DFT results

orthorhombic NiScC2 [Amm2, orthorhombic] / WC / average volume per atom 10 Å³/atom